r2SCAN meta-GGA predicts that an O atom (bonded to 2 In and 1 Ga; 3.35 Å from the defect) at interstitial H (charge -1; as H on metal; nearest metals Ga at 1.6 Å, Ga at 2.6 Å, In at 2.7 Å, Zn at 2.9 Å and Ga at 3.0 Å) in amorphous InGaZnO4 (remark: such values missed their lab check; a learned potential made the glass; usually not the lowest form at this charge) has a ¹⁷O C_Q of 5.90 MHz and a quadrupolar asymmetry parameter ηQ of 0.40.